Relaxed structures from a DFT study of interstitial Co in InAl7N8 (Cm)

They can include metastable forms and reference structures, such as a clean host or a free molecule. Learned potentials proposed many of the starting structures, and made any amorphous part.

A periodic cell (Al28CoIn4N32, atomic moments summing to 1 μB), relaxed in r2SCAN with forces of up to 0.19 eV/Å left:
65
Lattice="-5.0701 6.3149 5.4776 5.0701 6.3149 -5.4776 -5.1002 6.3149 -5.4806" pbc="T T T"
Al -0.058 11.008 -8.194
N -0.768 9.46 -7.401
Al -2.605 15.775 -7.39
Al -2.634 9.459 -7.289
Al -2.503 12.614 -7.32
N -0.591 12.622 -7.301
N -3.217 15.776 -5.653
N -2.951 6.346 -5.489
Al 0.017 6.333 -5.468
N 1.942 6.3 -5.45
In 0.039 9.46 -5.488
In -5.06 12.638 -5.482
N -2.951 12.573 -5.488
Al 0.018 12.586 -5.468
Al -5.088 9.46 -5.427
N -3.159 9.46 -5.438
N 2.144 9.46 -5.448
N -0.649 7.774 -4.479
Al -2.524 7.903 -4.527
Al 2.568 7.869 -4.533
N -5.728 7.982 -4.479
N -5.728 10.938 -4.48
Al -2.525 11.015 -4.526
N -0.649 11.146 -4.479
Al -2.406 14.063 -4.544
N -5.786 14.296 -4.477
N -5.786 17.253 -4.476
Co -3.493 15.774 -3.834
Al 0.017 4.749 -2.716
N 1.913 4.739 -2.707
N 1.911 7.846 -2.745
Al -5.085 7.888 -2.737
N -3.175 7.897 -2.723
Al -0.003 7.862 -2.739
Al -5.085 11.032 -2.738
N -3.175 11.024 -2.722
Al -0.004 11.057 -2.739
Al -5.129 14.226 -2.718
N -3.183 4.754 -2.626
N -3.184 14.166 -2.625
N -0.696 6.306 -1.961
N -5.783 9.461 -1.993
N -0.697 12.613 -1.96
N -0.611 9.459 -1.866
Al -2.417 3.146 -1.766
N -0.524 3.146 -1.805
Al -2.582 6.325 -1.809
Al -2.516 9.46 -1.842
Al -7.573 12.62 -1.843
N -5.661 12.614 -1.824
Al -2.582 12.595 -1.808
N -3.127 6.305 0.026
In -5.087 9.46 -0.028
N -2.968 9.46 -0.006
Al -0.11 9.46 -0.026
In -10.131 12.598 -0.006
Al -2.502 4.737 0.944
Al -7.476 11.171 0.933
N -5.641 7.736 1
Al -2.553 7.884 0.956
Al -2.553 11.036 0.955
N -5.641 11.183 0.999
N -3.16 4.758 2.732
Al -5.054 7.856 2.763
N -3.158 7.866 2.77

A periodic cell (Al28CoIn4N32, charge -1), relaxed in r2SCAN with forces of up to 0.34 eV/Å left:
65
Lattice="-5.0701 6.3149 5.4776 5.0701 6.3149 -5.4776 -5.1002 6.3149 -5.4806" pbc="T T T"
Al -0.045 11.048 -8.167
N -0.802 12.654 -7.455
N -0.725 9.493 -7.381
Al -2.683 12.628 -7.438
Al -2.606 9.461 -7.282
Al -2.612 15.775 -7.284
Al -0.877 12.679 -5.567
N -2.943 6.324 -5.456
N 2.269 9.347 -5.51
Al -5.098 9.407 -5.475
N -3.184 9.434 -5.459
N -2.951 12.647 -5.515
N -3.201 15.826 -5.456
In -5.044 6.297 -5.443
Al -0.03 6.346 -5.428
N 1.916 6.273 -5.419
In 0.132 9.686 -5.441
Al -5.116 15.815 -5.436
Al 2.581 7.833 -4.529
Al -2.503 7.908 -4.528
N -0.625 7.879 -4.516
N -5.718 7.978 -4.46
Al -2.728 10.994 -4.462
Al -2.711 14.281 -4.474
N -5.57 10.866 -4.429
N -5.633 14.364 -4.413
N -5.753 17.251 -4.449
N -0.927 11.195 -4.324
Al -0.013 4.716 -2.761
Al -0.018 7.92 -2.766
N 1.87 7.919 -2.752
N -3.172 4.71 -2.713
N 1.874 4.699 -2.74
Al -5.103 7.897 -2.724
N -3.171 7.886 -2.7
Al -5.097 11.015 -2.651
Al -0.031 11.095 -2.687
N -3.212 14.205 -2.661
N -3.219 11.011 -2.62
Al -5.097 14.247 -2.648
N -0.629 6.317 -2.042
N -5.798 9.44 -1.925
N -0.726 12.637 -1.879
Al -2.455 3.125 -1.84
N -0.545 3.136 -1.849
Al -2.541 6.291 -1.812
Al -2.496 9.446 -1.797
N -0.581 9.476 -1.796
Al -7.566 12.623 -1.816
N -5.657 12.632 -1.8
Al -2.603 12.616 -1.785
N -2.573 6.28 0.049
In -0.112 6.315 -0.013
In -5.046 9.422 0.021
N -2.94 9.426 0.036
Co -4.214 5.682 0.835
Al -2.345 4.577 0.949
Al -2.433 7.871 0.987
Al -2.523 11.017 0.957
Al -7.599 11.058 0.952
N -5.727 11.158 0.98
N -5.932 7.872 1.051
Al -5.083 7.81 2.71
N -3.092 4.735 2.808
N -3.146 7.869 2.775

A periodic cell (Al28CoIn4N32, charge +3), relaxed in HSE06:
65
Lattice="-5.0701 6.3149 5.4776 5.0701 6.3149 -5.4776 -5.1002 6.3149 -5.4806" pbc="T T T"
Al 0.034 11.087 -8.202
N -0.782 9.474 -7.521
Al -2.592 15.789 -7.355
Al -2.481 12.645 -7.338
N -0.584 12.63 -7.328
Al -2.733 9.475 -7.093
Al -5.028 15.789 -5.55
Al -0.064 6.351 -5.49
N 1.885 6.429 -5.548
In 0.008 9.475 -5.506
N 2.107 9.475 -5.533
N -2.982 12.629 -5.502
Al -0.064 12.598 -5.49
N -3.128 15.79 -5.498
N -3.213 9.474 -5.352
Al 2.545 7.932 -4.555
Al -2.506 14.213 -4.576
N -0.678 7.805 -4.507
Al -2.549 7.881 -4.494
N -5.751 7.976 -4.478
N -5.751 10.973 -4.478
Al -2.55 11.068 -4.494
N -0.678 11.144 -4.507
N -5.819 14.393 -4.464
N -5.819 17.186 -4.464
N -3.156 4.709 -2.779
Al -0.003 4.737 -2.763
N 1.994 4.676 -2.797
Al 0.006 7.875 -2.768
N 1.916 7.866 -2.755
Al 0.005 11.074 -2.768
N -3.156 14.24 -2.779
Al -5.08 7.917 -2.735
N -3.161 7.909 -2.687
Al -5.08 11.033 -2.736
N -3.162 11.04 -2.687
Al -5.036 14.176 -2.725
N -0.671 6.308 -1.984
N -5.77 9.475 -1.979
N -0.672 12.641 -1.984
Al -2.468 3.159 -1.873
Al -2.571 6.285 -1.891
N -0.546 9.474 -1.854
Al -7.552 12.618 -1.862
N -5.655 12.634 -1.85
Al -2.572 12.664 -1.891
N -0.529 3.159 -1.83
Al -2.448 9.475 -1.842
N -3.186 6.205 -0.071
In 0.022 6.313 -0.032
In -5.064 9.474 -0.037
N -8.051 12.635 -0.025
Al -0.057 3.16 0.057
N -2.898 9.474 0.081
Al -2.648 7.685 0.795
Al -2.648 11.264 0.795
Al -2.526 4.703 0.923
Al -7.576 11.052 0.902
N -5.686 7.777 0.971
N -5.686 11.172 0.971
Co -1.819 9.475 1.811
N -3.155 4.767 2.723
Al -5.073 7.897 2.715
N -3.075 7.959 2.681
In -5.048 6.321 5.444

A periodic cell (Al28CoIn4N32, charge +2, net moment 1 μB), relaxed in HSE06 with forces of up to 0.20 eV/Å left:
65
Lattice="-5.0701 6.3149 5.4776 5.0701 6.3149 -5.4776 -5.1002 6.3149 -5.4806" pbc="T T T"
Al 0.027 11.09 -8.228
N -0.77 9.475 -7.524
Al -2.492 12.64 -7.334
N -0.585 12.632 -7.329
Al -2.594 15.79 -7.346
Al -2.749 9.475 -7.126
Al -0.065 6.346 -5.486
N 1.884 6.428 -5.541
In 0 9.475 -5.528
N 2.102 9.475 -5.535
N -2.963 12.626 -5.498
Al -0.065 12.602 -5.486
Al -5.044 15.79 -5.534
N -3.13 15.789 -5.493
N -3.207 9.474 -5.363
Al 2.539 7.937 -4.55
Al -2.513 14.212 -4.571
N -0.673 7.809 -4.505
Al -2.546 7.883 -4.499
N -5.756 7.989 -4.48
N -5.756 10.96 -4.48
Al -2.547 11.066 -4.499
N -0.673 11.141 -4.505
N -5.768 14.32 -4.506
N -5.768 17.259 -4.506
N -3.156 4.712 -2.771
N 1.947 4.729 -2.763
Al -0.004 4.751 -2.762
Al 0.002 7.878 -2.764
Al 0.002 11.071 -2.763
N -3.157 14.238 -2.77
Al -5.086 7.918 -2.739
N -3.169 7.915 -2.692
N 1.915 7.874 -2.746
Al -5.086 11.031 -2.739
N -3.169 11.034 -2.692
Al -5.043 14.174 -2.75
N -0.688 6.313 -1.991
N -5.77 9.475 -1.969
N -0.688 12.636 -1.991
Al -2.469 3.16 -1.875
Al -2.577 6.293 -1.886
N -0.551 9.474 -1.854
Al -7.563 12.624 -1.857
N -5.656 12.632 -1.851
Al -2.578 12.656 -1.886
N -0.534 3.159 -1.834
Al -2.454 9.474 -1.827
N -3.186 6.207 -0.063
In 0.04 6.295 -0.048
In -5.04 9.475 -0.025
N -8.033 12.638 -0.02
Al -0.054 3.16 0.052
N -2.884 9.475 0.081
Al -2.616 7.676 0.825
Al -2.616 11.274 0.825
Al -2.531 4.697 0.927
Al -7.583 11.052 0.906
N -5.697 7.78 0.97
N -5.697 11.169 0.97
Co -1.791 9.475 1.798
N -3.155 4.76 2.732
Al -5.075 7.882 2.716
N -3.123 7.905 2.714
In -5.031 6.339 5.43

A periodic cell (Al28CoIn4N32, charge +1, net moment 2 μB), relaxed in HSE06 with forces of up to 0.20 eV/Å left:
65
Lattice="-5.0701 6.3149 5.4776 5.0701 6.3149 -5.4776 -5.1002 6.3149 -5.4806" pbc="T T T"
Al -0.099 11.164 -8.124
N -0.669 9.46 -7.459
Al -2.585 9.46 -7.315
Al -2.521 12.645 -7.308
N -0.606 12.696 -7.259
Al -2.597 15.775 -7.328
N 1.962 6.293 -5.459
N -3.125 9.46 -5.469
In 0.041 9.46 -5.49
N 2.142 9.46 -5.464
In -5.053 12.614 -5.494
N -2.954 12.608 -5.482
N -3.137 15.775 -5.498
Al 0.014 6.287 -5.431
Al -5.075 9.46 -5.44
Al -2.469 14.149 -4.556
N -0.64 7.766 -4.504
Al -2.519 7.885 -4.541
Al 2.569 7.879 -4.528
N -5.724 7.987 -4.481
N -5.724 10.933 -4.481
Al -2.519 11.035 -4.54
N -0.64 11.154 -4.503
N -5.697 14.315 -4.466
N -5.697 17.235 -4.465
Co -4.118 15.775 -3.662
Al 0.005 7.851 -2.767
Al 0.004 11.068 -2.766
N -3.163 4.734 -2.699
Al 0.027 4.742 -2.72
N 1.949 4.745 -2.718
Al -5.079 7.923 -2.74
N -3.169 7.892 -2.734
N 1.913 7.871 -2.73
Al -5.08 10.998 -2.74
N -3.17 11.028 -2.734
N -3.163 14.186 -2.699
Al -5.169 14.071 -2.647
N -0.681 6.306 -1.965
N -5.778 9.46 -1.962
N -0.682 12.613 -1.965
Al -2.514 9.46 -1.876
N -0.602 9.459 -1.919
Al -2.423 3.145 -1.78
N -0.526 3.146 -1.813
Al -2.568 6.318 -1.833
N -5.677 12.54 -1.781
Al -7.593 12.59 -1.831
Al -2.569 12.602 -1.833
Al -0.13 9.46 -0.136
Al -5.056 6.318 0.047
N -3.107 6.312 0.018
In -5.026 9.46 -0.024
N -2.905 9.459 -0.017
In -10.124 12.621 -0.017
N -8.026 12.627 -0.005
Al -2.5 7.884 0.95
Al -2.501 11.035 0.949
Al -7.539 11.086 0.921
Al -2.502 4.726 0.95
N -5.681 7.785 1.014
N -5.681 11.135 1.013
N -3.158 4.733 2.748
Al -5.044 7.863 2.759
N -3.122 7.86 2.759

A periodic cell (Al28CoIn4N32, net moment 1 μB), relaxed in HSE06:
65
Lattice="-5.0701 6.3149 5.4776 5.0701 6.3149 -5.4776 -5.1002 6.3149 -5.4806" pbc="T T T"
Al -0.041 11.012 -8.196
N -0.742 9.47 -7.406
Al -2.632 9.461 -7.282
Al -2.476 12.547 -7.334
N -0.583 12.616 -7.293
Co -3.507 14.328 -6.277
N -2.992 6.332 -5.459
In -0.006 9.458 -5.46
N 2.096 9.471 -5.461
N -2.964 12.552 -5.455
In -5.092 18.919 -5.466
Al -0.052 6.313 -5.424
N 1.895 6.299 -5.443
Al -5.133 9.467 -5.431
N -3.185 9.457 -5.436
Al -0.045 12.611 -5.432
N -3.215 15.941 -5.416
N -0.689 7.781 -4.456
Al -2.562 7.894 -4.511
Al 2.532 7.879 -4.541
N -5.762 7.989 -4.474
N -5.767 10.943 -4.463
Al -2.555 11.015 -4.512
N -0.675 11.145 -4.458
Al -2.464 14.112 -4.372
N -5.826 14.309 -4.415
N -5.811 17.267 -4.441
N 1.892 7.856 -2.784
N -3.209 4.711 -2.695
Al -0.043 4.742 -2.708
N 1.872 4.724 -2.703
Al -5.113 7.902 -2.732
N -3.209 7.907 -2.711
Al -0.06 7.857 -2.7
N -3.189 11.037 -2.708
Al -5.084 11.061 -2.733
Al -0.04 11.066 -2.712
Al -5.129 14.223 -2.702
N -3.2 14.209 -2.658
N -0.779 6.28 -1.964
N -5.75 9.493 -1.98
Al -7.594 9.587 -1.934
N -0.728 12.624 -1.933
N -0.597 3.149 -1.8
Al -2.514 3.162 -1.807
Al -2.649 6.311 -1.822
Al -2.541 9.467 -1.818
N -0.637 9.488 -1.821
Al -7.594 12.645 -1.809
N -5.677 12.625 -1.799
Al -2.615 12.607 -1.789
N -3.175 6.314 0.029
In -0.054 6.321 -0.002
In -5.121 9.464 0.001
N -3.008 9.464 0.014
Al -0.11 9.478 0.066
Al -2.547 4.748 0.937
Al -2.586 7.892 0.978
Al -2.579 11.038 0.964
Al -7.624 11.089 0.984
N -5.744 11.154 1.022
N -5.691 7.769 1.054
N -3.182 4.799 2.736
Al -5.078 7.869 2.804
N -3.185 7.877 2.798

A periodic cell (Al28CoIn4N32, charge -1), relaxed in HSE06 with forces of up to 0.13 eV/Å left:
65
Lattice="-5.0701 6.3149 5.4776 5.0701 6.3149 -5.4776 -5.1002 6.3149 -5.4806" pbc="T T T"
Al -0.039 11.001 -8.211
N -0.744 9.474 -7.39
Al -2.477 12.547 -7.357
Al -2.634 9.467 -7.277
N -0.574 12.609 -7.322
Co -3.413 14.198 -6.239
N -2.991 6.347 -5.453
N 2.105 9.491 -5.473
N -2.901 12.498 -5.466
Al -5.123 15.721 -5.454
N -3.157 15.976 -5.492
In -5.091 18.9 -5.461
Al -0.043 6.319 -5.409
N 1.905 6.299 -5.44
N -3.183 9.447 -5.43
Al -5.129 9.48 -5.432
In 0.003 9.451 -5.446
Al -0.09 12.612 -5.436
Al -2.552 7.894 -4.497
Al 2.54 7.897 -4.547
N -5.754 7.991 -4.491
N -5.762 10.966 -4.474
Al -2.551 11.004 -4.504
N -5.787 17.22 -4.465
N -0.676 7.781 -4.428
N -0.671 11.135 -4.45
Al -2.5 14.128 -4.36
N -5.875 14.32 -4.39
N 1.913 7.902 -2.813
N -3.208 4.71 -2.709
N 1.874 4.716 -2.724
Al -0.045 4.757 -2.707
Al -5.126 7.909 -2.74
N -3.22 7.913 -2.709
N -3.203 11.038 -2.7
Al -5.099 11.063 -2.733
Al -0.044 11.068 -2.707
Al -5.146 14.227 -2.699
Al -0.02 7.871 -2.647
N -3.213 14.219 -2.631
N -0.796 6.283 -1.959
N -5.773 9.497 -1.993
Al -7.644 9.576 -1.905
N -0.735 12.628 -1.928
Al -2.513 3.174 -1.811
N -0.596 3.158 -1.8
Al -2.66 6.314 -1.821
Al -2.551 9.47 -1.811
N -0.661 9.505 -1.827
Al -7.6 12.643 -1.802
N -5.681 12.628 -1.787
Al -2.621 12.609 -1.789
N -3.203 6.319 0.027
In -0.021 6.365 0.006
In -5.16 9.461 -0.008
N -3.045 9.46 0.009
Al -2.548 4.763 0.936
Al -2.563 11.017 0.949
Al -2.615 7.897 0.98
Al -7.619 11.086 0.962
N -5.739 11.162 1.024
N -5.705 7.772 1.07
N -3.189 4.809 2.732
Al -5.086 7.873 2.81
N -3.197 7.879 2.811

A periodic cell (Al28CoIn4N32, charge -3), relaxed in HSE06:
65
Lattice="-5.0701 6.3149 5.4776 5.0701 6.3149 -5.4776 -5.1002 6.3149 -5.4806" pbc="T T T"
Al -0.036 11.056 -8.126
N -0.751 9.48 -7.413
Al -2.638 9.468 -7.3
Al -2.527 12.65 -7.307
N -0.61 12.66 -7.277
Al -2.789 15.784 -7.303
In -0.003 9.406 -5.463
N -3.157 9.455 -5.462
In -5.059 12.57 -5.458
N -2.969 12.643 -5.492
N -3.325 15.783 -5.455
N 2.088 6.424 -5.427
Al -5.106 9.491 -5.4
N 2.099 9.496 -5.436
Al -2.557 7.829 -4.561
Al -2.518 11.059 -4.568
N -0.644 11.166 -4.553
N -0.675 7.687 -4.529
Al 2.572 7.922 -4.495
N -5.721 8.033 -4.454
Al -2.623 14.252 -4.544
N -5.745 10.932 -4.407
N -5.659 14.201 -4.396
N -5.673 17.329 -4.37
Al -0.03 7.816 -2.788
N -3.197 7.855 -2.756
N -3.115 11.056 -2.848
Al -0.052 11.079 -2.793
Al -0.078 4.75 -2.743
N 1.874 4.756 -2.656
N 1.849 7.834 -2.729
Al -5.136 7.961 -2.693
Al -5.113 14.211 -2.676
N -3.19 14.263 -2.695
N -3.236 4.71 -2.624
Al -5.103 11.018 -2.539
N -6.046 9.424 -2.028
N -0.513 9.447 -1.992
N -0.68 12.662 -2.028
N -0.727 6.312 -1.913
Al -2.436 9.383 -1.902
Al -2.552 12.676 -1.874
Al -2.509 3.167 -1.785
N -0.593 3.164 -1.775
Al -2.612 6.307 -1.811
Al -7.677 12.654 -1.841
N -5.826 12.708 -1.845
Co -3.48 10.955 -0.828
N -3.154 6.326 0.044
Al -5.111 6.369 0.032
N -2.263 9.392 -0.01
Al -0.311 9.448 0.039
In -5.145 9.547 -0.038
Al -5.102 12.416 -0.042
N -8.171 12.627 -0.028
In -0.104 12.653 -0.031
Al -2.518 4.744 0.991
N -5.802 7.823 0.993
Al -2.445 7.872 0.963
Al -7.808 11.042 0.968
Al -2.469 11.016 1.056
N -6.007 11.172 1.127
N -3.236 4.788 2.744
Al -5.106 7.929 2.71
N -3.212 7.921 2.729

A periodic cell (Al28CoIn4N32, charge -2, net moment 1 μB), relaxed in HSE06 with forces of up to 0.14 eV/Å left:
65
Lattice="-5.0701 6.3149 5.4776 5.0701 6.3149 -5.4776 -5.1002 6.3149 -5.4806" pbc="T T T"
Al -0.035 11.044 -8.13
N -0.746 9.466 -7.408
Al -2.63 9.458 -7.287
Al -2.527 12.648 -7.306
N -0.614 12.645 -7.277
Al -2.775 15.779 -7.309
N 1.991 6.448 -5.496
In -0.007 9.427 -5.458
N -3.164 9.462 -5.452
N 2.094 9.497 -5.451
In -5.058 12.585 -5.458
N -2.968 12.653 -5.492
N -3.313 15.791 -5.462
Al -5.116 9.477 -5.413
Al -2.567 7.843 -4.552
Al -2.529 11.071 -4.565
Al -2.607 14.266 -4.561
N -0.69 7.722 -4.505
Al 2.552 7.922 -4.516
N -5.743 8.009 -4.473
N -0.657 11.17 -4.532
N -5.748 10.928 -4.432
N -5.679 14.202 -4.388
N -5.693 17.325 -4.377
Al -0.028 7.826 -2.772
N -3.213 7.862 -2.751
N -3.145 11.101 -2.827
Al -0.037 11.083 -2.784
Al -0.079 4.752 -2.721
N 1.851 7.831 -2.74
Al -5.154 7.93 -2.709
Al -5.1 14.201 -2.673
N -3.181 14.284 -2.723
N -3.234 4.716 -2.638
N 1.87 4.749 -2.649
Al -5.123 10.975 -2.613
N -6.025 9.412 -2.035
N -0.521 9.456 -1.969
N -0.68 12.665 -2.02
N -0.73 6.321 -1.908
Al -2.434 9.36 -1.904
Al -2.533 12.734 -1.916
Al -2.508 3.178 -1.799
N -0.588 3.161 -1.781
Al -2.617 6.307 -1.811
Al -7.636 12.633 -1.828
N -5.744 12.644 -1.813
Co -3.433 10.951 -0.811
N -3.161 6.316 0.039
Al -5.113 6.363 0.033
N -2.32 9.379 -0.01
Al -0.324 9.444 0.04
In -5.155 9.56 -0.039
Al -5.127 12.478 0.033
N -8.147 12.629 -0.022
In -0.073 12.638 -0.033
Al -2.525 4.74 0.979
N -5.776 7.834 0.989
Al -2.458 7.852 0.971
Al -7.787 11.043 0.97
Al -2.475 10.988 1.088
N -5.984 11.191 1.136
N -3.218 4.784 2.744
Al -5.086 7.926 2.713
N -3.188 7.898 2.751

A periodic cell (Al28CoIn4N32, charge +2, net moment 3 μB), relaxed in HSE06 with forces of up to 0.24 eV/Å left:
65
Lattice="-5.0701 6.3149 5.4776 5.0701 6.3149 -5.4776 -5.1002 6.3149 -5.4806" pbc="T T T"
Al 0.047 11.099 -8.204
N -0.727 9.475 -7.461
Al -2.595 15.79 -7.356
Al -2.497 12.641 -7.338
N -0.589 12.635 -7.329
Al -2.766 9.474 -7.124
Al -5.028 15.79 -5.555
Al -0.07 6.347 -5.485
N 1.88 6.417 -5.539
In 0.019 9.474 -5.492
N 2.117 9.475 -5.52
N -2.965 12.626 -5.502
Al -0.07 12.602 -5.485
N -3.124 15.789 -5.499
N -3.213 9.474 -5.363
Al 2.544 7.927 -4.552
Al -2.512 14.209 -4.572
N -0.674 7.803 -4.497
Al -2.545 7.883 -4.507
N -5.754 7.984 -4.482
N -5.754 10.966 -4.481
Al -2.545 11.066 -4.507
N -0.673 11.146 -4.497
N -5.759 14.319 -4.504
N -5.759 17.26 -4.504
N -3.144 4.712 -2.768
N 1.94 4.728 -2.764
Al -0.011 4.754 -2.76
Al -0.002 7.876 -2.762
Al -0.002 11.073 -2.762
N -3.144 14.237 -2.768
Al -5.087 7.916 -2.744
N -3.172 7.906 -2.706
N 1.911 7.874 -2.749
Al -5.087 11.032 -2.743
N -3.172 11.042 -2.706
Al -5.023 14.166 -2.726
N -0.688 6.315 -1.984
N -5.779 9.474 -1.987
N -0.688 12.634 -1.984
Al -2.468 3.16 -1.863
Al -2.576 6.296 -1.882
Al -2.471 9.474 -1.85
N -0.559 9.474 -1.856
Al -7.566 12.623 -1.861
N -5.659 12.629 -1.851
Al -2.576 12.653 -1.882
N -0.532 3.16 -1.833
N -3.19 6.217 -0.062
In 0.039 6.294 -0.044
In -5.073 9.475 -0.044
N -2.932 9.475 0.027
N -8.035 12.638 -0.025
Al -0.062 3.16 0.055
Al -2.648 7.707 0.811
Al -2.648 11.242 0.811
Al -2.526 4.708 0.926
Al -7.583 11.055 0.905
N -5.697 7.781 0.97
N -5.697 11.168 0.97
Co -1.696 9.475 1.816
N -3.159 4.761 2.728
Al -5.081 7.88 2.718
N -3.13 7.906 2.713
In -5.031 6.34 5.434

A periodic cell (Al28CoIn4N32, charge +3), relaxed in DD-RSH-CAM:
65
Lattice="-5.0701 6.3149 5.4776 5.0701 6.3149 -5.4776 -5.1002 6.3149 -5.4806" pbc="T T T"
Al 0.034 11.09 -8.203
N -0.788 9.474 -7.528
Al -2.589 15.789 -7.355
Al -2.479 12.645 -7.337
N -0.584 12.631 -7.328
Al -2.739 9.475 -7.087
Al -5.028 15.789 -5.551
Al -0.067 6.352 -5.488
N 1.885 6.43 -5.548
In 0.005 9.475 -5.511
N 2.108 9.475 -5.532
N -2.979 12.628 -5.502
Al -0.067 12.597 -5.487
N -3.128 15.79 -5.498
N -3.212 9.474 -5.351
Al 2.547 7.935 -4.556
Al -2.504 14.21 -4.576
N -0.677 7.805 -4.506
Al -2.546 7.88 -4.492
N -5.751 7.978 -4.477
N -5.752 10.971 -4.478
Al -2.547 11.069 -4.493
N -0.678 11.145 -4.506
N -5.825 14.396 -4.462
N -5.825 17.183 -4.462
N -3.158 4.71 -2.779
Al -0.003 4.737 -2.764
N 1.999 4.669 -2.802
Al 0.006 7.873 -2.769
N 1.916 7.866 -2.756
Al 0.005 11.076 -2.769
N -3.157 14.239 -2.779
Al -5.08 7.919 -2.737
N -3.161 7.907 -2.686
Al -5.081 11.031 -2.738
N -3.162 11.042 -2.687
Al -5.036 14.174 -2.726
N -0.67 6.307 -1.986
N -5.769 9.475 -1.98
N -0.67 12.642 -1.986
Al -2.469 3.159 -1.872
Al -2.569 6.283 -1.892
N -0.545 9.474 -1.854
Al -7.55 12.618 -1.861
Al -2.569 12.665 -1.892
N -0.53 3.159 -1.83
Al -2.447 9.475 -1.841
N -5.655 12.633 -1.85
N -3.185 6.204 -0.071
In 0.021 6.318 -0.029
In -5.065 9.474 -0.035
N -8.049 12.637 -0.025
Al -0.058 3.16 0.061
N -2.896 9.474 0.088
Al -2.651 7.681 0.79
Al -2.651 11.268 0.79
Al -2.524 4.7 0.922
Al -7.574 11.054 0.902
N -5.687 7.775 0.972
N -5.687 11.174 0.972
Co -1.817 9.475 1.811
N -3.155 4.767 2.722
Al -5.073 7.897 2.714
N -3.071 7.966 2.677
In -5.049 6.316 5.448

A periodic cell (Al28CoIn4N32, charge +2, net moment 1 μB), relaxed in DD-RSH-CAM:
65
Lattice="-5.0701 6.3149 5.4776 5.0701 6.3149 -5.4776 -5.1002 6.3149 -5.4806" pbc="T T T"
Al 0.028 11.092 -8.221
N -0.761 9.475 -7.499
Al -2.492 12.643 -7.334
N -0.586 12.634 -7.328
Al -2.59 15.789 -7.348
Al -2.753 9.475 -7.121
Al -0.069 6.347 -5.484
N 1.884 6.421 -5.538
In 0.005 9.475 -5.519
N 2.109 9.475 -5.526
N -2.961 12.623 -5.498
Al -0.069 12.602 -5.484
Al -5.04 15.789 -5.539
N -3.129 15.789 -5.495
N -3.207 9.475 -5.366
Al 2.545 7.934 -4.553
Al -2.511 14.209 -4.573
N -0.671 7.805 -4.501
Al -2.54 7.883 -4.5
N -5.753 7.989 -4.481
N -5.753 10.96 -4.481
Al -2.54 11.066 -4.5
N -0.671 11.144 -4.501
N -5.766 14.317 -4.507
N -5.766 17.261 -4.507
N -3.156 4.711 -2.771
N 1.946 4.729 -2.765
Al -0.007 4.753 -2.761
Al 0.001 7.876 -2.764
Al 0.001 11.073 -2.763
N -3.156 14.238 -2.771
Al -5.087 7.918 -2.742
N -3.168 7.908 -2.697
N 1.914 7.876 -2.75
Al -5.087 11.031 -2.742
N -3.168 11.041 -2.697
Al -5.042 14.172 -2.743
N -0.689 6.313 -1.99
N -5.77 9.474 -1.978
N -0.689 12.636 -1.99
Al -2.472 3.16 -1.867
Al -2.577 6.29 -1.885
N -0.553 9.474 -1.855
Al -7.562 12.621 -1.856
N -5.656 12.63 -1.851
Al -2.577 12.659 -1.885
N -0.537 3.16 -1.833
Al -2.459 9.475 -1.838
N -3.186 6.213 -0.06
In 0.039 6.297 -0.044
In -5.05 9.475 -0.031
N -8.031 12.641 -0.021
Al -0.057 3.16 0.055
N -2.901 9.475 0.061
Al -2.621 7.684 0.817
Al -2.621 11.265 0.817
Al -2.525 4.7 0.925
Al -7.581 11.055 0.905
N -5.697 7.779 0.972
N -5.697 11.17 0.971
Co -1.783 9.475 1.804
N -3.156 4.758 2.728
Al -5.077 7.881 2.717
N -3.124 7.905 2.713
In -5.031 6.338 5.433

A periodic cell (Al28CoIn4N32, charge +1, net moment 2 μB), relaxed in DD-RSH-CAM with forces of up to 0.11 eV/Å left:
65
Lattice="-5.0701 6.3149 5.4776 5.0701 6.3149 -5.4776 -5.1002 6.3149 -5.4806" pbc="T T T"
Al -0.102 11.16 -8.129
N -0.677 9.46 -7.459
Al -2.589 9.46 -7.312
Al -2.52 12.644 -7.305
N -0.604 12.69 -7.264
Al -2.591 15.775 -7.329
N 1.96 6.297 -5.459
N -3.125 9.46 -5.462
In 0.038 9.46 -5.492
N 2.142 9.46 -5.465
In -5.058 12.616 -5.494
N -2.956 12.61 -5.481
N -3.125 15.775 -5.495
Al 0.012 6.287 -5.432
Al -5.077 9.46 -5.439
Al -2.466 14.147 -4.556
N -0.637 7.764 -4.5
Al -2.514 7.881 -4.542
Al 2.574 7.882 -4.529
N -5.72 7.988 -4.478
N -5.72 10.932 -4.478
Al -2.514 11.039 -4.543
N -0.636 11.155 -4.5
N -5.707 14.312 -4.467
N -5.707 17.237 -4.468
Co -4.163 15.775 -3.661
Al 0.007 7.85 -2.766
Al 0.007 11.069 -2.766
N -3.156 4.734 -2.703
Al 0.025 4.743 -2.721
N 1.948 4.746 -2.717
Al -5.077 7.922 -2.74
N -3.166 7.894 -2.735
N 1.916 7.87 -2.73
Al -5.077 10.998 -2.74
N -3.165 11.026 -2.735
Al -5.172 14.075 -2.652
N -3.156 14.186 -2.703
N -0.679 6.307 -1.968
N -5.771 9.46 -1.966
N -0.679 12.612 -1.968
Al -2.509 9.46 -1.872
N -0.597 9.46 -1.914
Al -2.424 3.145 -1.779
N -0.529 3.145 -1.813
Al -2.565 6.318 -1.833
N -5.674 12.545 -1.787
Al -7.59 12.591 -1.827
Al -2.565 12.602 -1.833
Al -0.138 9.46 -0.132
Al -5.059 6.318 0.046
N -3.11 6.307 0.019
In -5.031 9.46 -0.022
N -2.907 9.46 -0.016
In -10.128 12.619 -0.016
N -8.026 12.624 -0.004
Al -2.496 4.722 0.949
Al -2.504 7.883 0.948
Al -2.504 11.037 0.948
Al -7.536 11.088 0.921
N -5.681 7.782 1.014
N -5.681 11.139 1.014
N -3.154 4.735 2.747
Al -5.045 7.862 2.757
N -3.122 7.859 2.76
